Calculated properties

## Ti_W–H_ad defect pair in a free-standing trigonal-prismatic (2H) WS<sub>2</sub> monolayer
HSE06 hybrid DFT results
remark: the same atoms are lower as another defect; not checked against measurements
formation energy when neutral (from hcp Ti, H2 gas and bcc W): -0.04 eV

## free-standing 2H-phase MoSe<sub>2</sub> monolayer with one Se atom replaced by OH
rev-vdW-DF2 results
remark: a lower bound, as the guest's own compounds aren't counted; not checked against measurements
neutral formation energy, Mo-rich, with O from O<sub>2</sub> gas and H from H<sub>2</sub> gas: -1.54 eV
neutral formation energy, Se-rich, with O from O<sub>2</sub> gas and H from H<sub>2</sub> gas: -0.62 eV